DFT results

Compound & Symmetry & System & Method & Result \\
\hline
SrLa & P-6m2 & - & rSCAN & density of states within about 0.2 eV of the Fermi level 1.650 states/eV per atom; mean Fermi velocity 2.295 10⁵ m/s \\
Hf3RuIn2 & P4/mmm & - & DFT-HSE06 & density of states within about 0.2 eV of the Fermi level 0.515 states/eV per atom \\
TiTaAl4 & Amm2 & - & DFT-PBEsol & density of states within about 0.2 eV of the Fermi level 0.424 states/eV per atom; shear modulus (Hill average) 86.17 GPa; Young's modulus (Hill average) 211.7 GPa; Drude plasma energy (mean over directions) 4.445 eV; resistivity times mean free path, ρλ (mean over directions) 13.70 10⁻¹⁶ Ω m²; Poisson's ratio (Hill average) 0.228 \\
L12 ZrIr3 & Pm-3m & - & DFT-HSE06 & density of states within about 0.2 eV of the Fermi level 0.477 states/eV per atom; mean Fermi velocity 6.412 10⁵ m/s \\
VRh & Cmmm & +4.5% biaxial strain in the (100) plane & TM & density of states within about 0.2 eV of the Fermi level 0.712 states/eV per atom; mean Fermi velocity 2.563 10⁵ m/s; energy relative to the unstrained cell 53.76 meV/atom; mean in-plane stress, positive in tension 14.26 GPa \\
Sc5SbAs4 & Immm & - & AM05 & density of states within about 0.2 eV of the Fermi level 0.166 states/eV per atom \\
WRu2Zn & Fm-3m & - & DFT-r2SCAN & density of states within about 0.2 eV of the Fermi level 0.119 states/eV per atom; Drude plasma energy (mean over directions) 2.453 eV; resistivity times mean free path, ρλ (mean over directions) 44.38 10⁻¹⁶ Ω m² \\
ScIr3C & Pm-3m & - & GAM & density of states within about 0.2 eV of the Fermi level 0.390 states/eV per atom \\